[harmonic transition-state theory on RPBE//rev-vdW-DF2] reaction Cu(Cp)* → Cu(cyclo[CCHCHCHCH])* + H* on Al/Cu-terminated η2-CuAl(001) (axes b < c < a): log10 of the forward rate constant in s⁻¹ at 200 °C = -1.9, log10 of the forward rate constant in s⁻¹ at 300 °C = 0.5, log10 of the forward rate constant in s⁻¹ at 400 °C = 2.3, lg(k_rev/s⁻¹) at 300 °C, site-normalised, unit coverages = 3.5
[harmonic transition-state theory on rev-vdW-DF2] surface dissociation step N(CH3)3* + * → CH3N(CH2)CH3* + H* on Al/Ru-terminated RuAl(110) (remark: this method missed its lab check on barriers): log10 of the forward rate constant in s⁻¹ at 200 °C = 7.7, log10 of the forward rate constant in s⁻¹ at 300 °C = 8.6, log10 of the forward rate constant in s⁻¹ at 400 °C = 9.2, lg(k_rev/s⁻¹) at 300 °C, site-normalised, unit coverages = 5.2, log₁₀ of the surface reaction probability per collision from the gas phase at 300 °C = -0.1
[harmonic transition-state theory on optB88-vdW//rev-vdW-DF2] reaction Cu(Cp)* + H* → Cu* + CpH* on Al/Cu-terminated θ-CuAl2(101) (remark: the same calculation in rev-vdW-DF2 missed its lab check on barriers; the saddle is only one stage's, and another may be higher; DFT didn't follow the whole path): log10 k_fwd (s⁻¹ per site, unit coverages) at 200 °C = 3.4, log10 k_fwd (s⁻¹ per site, unit coverages) at 300 °C = 5.1, log10 k_fwd (s⁻¹ per site, unit coverages) at 400 °C = 6.4, lg(k_rev/s⁻¹) at 300 °C, site-normalised, unit coverages = 11.0
[harmonic transition-state theory on RPBE//rev-vdW-DF2] CH3N(C)CH2C(CH3)O* dissociation to CH3N(C)CH2C(CH2)O* + H* at the (111) surface of nickel: log10 of the forward rate constant in s⁻¹ at 200 °C = 8.5, log10 of the forward rate constant in s⁻¹ at 300 °C = 9.3, log10 of the forward rate constant in s⁻¹ at 400 °C = 9.9, lg(k_rev/s⁻¹) at 300 °C, site-normalised, unit coverages = 6.4
[harmonic transition-state theory on RPBE//rev-vdW-DF2] reaction AlH(MeCp)* → Al(MeCp)* + H* on Al-terminated D023-ZrAl3(110): log10 of the forward rate constant in s⁻¹ at 200 °C = 12.2, log10 of the forward rate constant in s⁻¹ at 300 °C = 12.4, log10 of the forward rate constant in s⁻¹ at 400 °C = 12.5, lg(k_rev/s⁻¹) at 300 °C, site-normalised, unit coverages = 11.3
[harmonic transition-state theory on optB88-vdW//rev-vdW-DF2] WI2* dissociation to WI* + I* at the (110) surface of tungsten (remark: the same calculation in rev-vdW-DF2 missed its lab check on barriers; a bond is so stretched that an adsorbate may be little more than its pieces; the barrier may be too low, as DFT didn't follow the whole path): log10 of the forward rate constant in s⁻¹ at 200 °C = 11.1, log10 of the forward rate constant in s⁻¹ at 300 °C = 11.3, log10 of the forward rate constant in s⁻¹ at 400 °C = 11.4
[harmonic transition-state theory on rev-vdW-DF2] reaction Al(CH3CH(CH2)CH3)3Cl* + NiCl* → Al(CH3CH(CH2)CH3)2Cl* + Ni(CH3CH(CH2)CH3)Cl* on Al-terminated Ni2Al3(10-11) (remark: this method missed its lab check on barriers; the saddle is only one stage's, and another may be higher; DFT didn't follow the whole path; the saddle is mainly another motion than the bond's breaking): log10 k_fwd (s⁻¹ per site, unit coverages) at 200 °C = 5.3, log10 k_fwd (s⁻¹ per site, unit coverages) at 300 °C = 6.6, log10 k_fwd (s⁻¹ per site, unit coverages) at 400 °C = 7.5, lg(k_rev/s⁻¹) at 300 °C, site-normalised, unit coverages = 0.7
[harmonic transition-state theory on optB88-vdW//rev-vdW-DF2] the reaction Ir(C2H4)2(Cp)* → Ir(C2H4)2* + (Cp)* on Ir(111) precovered with 7.4 O per nm², 1.61 nm² cell (remark: the same calculation in rev-vdW-DF2 missed its lab check on clean surfaces' barriers; the barrier may be far too high, as the path may not begin at the reactant's lowest pose; DFT didn't follow the whole path; may be too fast, as any rise to the separated fragments isn't counted): log10 of the forward rate constant in s⁻¹ at 200 °C = -2.9, log10 of the forward rate constant in s⁻¹ at 300 °C = -0.1, log10 of the forward rate constant in s⁻¹ at 400 °C = 1.9
[harmonic transition-state theory on optB88-vdW//rev-vdW-DF2] reaction Rh(cyclo[CCH2CH2CHCHCH2CH2CH])(Cp)* → Rh(Cp)* + cyclo[CCH2CH2CHCHCH2CH2CH]* on Rh(100) (remark: the same calculation in rev-vdW-DF2 missed its lab check on barriers; an adsorbate's ring lies on the surface, and has nearly left its metal; the barrier may be too low, as DFT didn't follow the whole path; the barrier may be far too high, as the path may not begin at the reactant's lowest pose): log10 of the forward rate constant in s⁻¹ at 200 °C = 4.1, log10 of the forward rate constant in s⁻¹ at 300 °C = 5.8, log10 of the forward rate constant in s⁻¹ at 400 °C = 6.9
[harmonic transition-state theory on rev-vdW-DF2] decomposition of AlH3(N(CH3)3)* to AlH3* + N(CH3)3* on Mo(110) with a preadsorbed I layer of 5.3 nm⁻², slab cell with a surface area of 1.12 nm² (remark: this method missed its lab check on clean surfaces' barriers; it may split as it lands; the layer rearranges into a higher form than its reference, and a lower one may exist; no saddle, and the path may rise further; may be too fast, as any rise to the separated fragments isn't counted): log10 of the forward rate constant in s⁻¹ at 200 °C = -1.6, log10 of the forward rate constant in s⁻¹ at 300 °C = 1.2, log10 of the forward rate constant in s⁻¹ at 400 °C = 3.2
[harmonic transition-state theory on RPBE//rev-vdW-DF2] CH3C(CH2)N* → CH2C(CH2)N* + H* on the Ni/Si-terminated NiSi(010) surface (lattice parameters b < a < c): log10 of the forward rate constant in s⁻¹ at 200 °C = 5.1, log10 of the forward rate constant in s⁻¹ at 300 °C = 6.4, log10 of the forward rate constant in s⁻¹ at 400 °C = 7.2, lg(k_rev/s⁻¹) at 300 °C, site-normalised, unit coverages = 6.4
[harmonic transition-state theory on r²SCAN+rVV10//rev-vdW-DF2] reaction SiN(C(CH3)(NCH(CH3)2))(CH(CH3)2)* → iPr-amd* + Si* on Co/Si-terminated CoSi2(110), iPr-amd: N,N'-diisopropylacetamidinate (remark: the same calculation in rev-vdW-DF2 missed its lab check on barriers): log10 of the forward rate constant in s⁻¹ at 200 °C = 1.5, log10 of the forward rate constant in s⁻¹ at 300 °C = 3.5, log10 of the forward rate constant in s⁻¹ at 400 °C = 4.9, lg(k_rev/s⁻¹) at 300 °C, site-normalised, unit coverages = 6.2